ScTiCo₆ [Fm3̄m, no. 225] by r2SCAN meta-GGA -> volume 12.2 Å³ per atom